DFT results

low-density non-crystalline InGaZnO4 (mass density 4.75 g/cm³), O atom (bonded to 3 In at 2.05 to 2.12 Å), non-defective cell, melt-quench realization 8 / LAK on r²SCAN geometries (remark: such values missed their lab check; a learned potential made the glass) / nuclear quadrupole coupling constant C_Q of ¹⁷O 3.98 MHz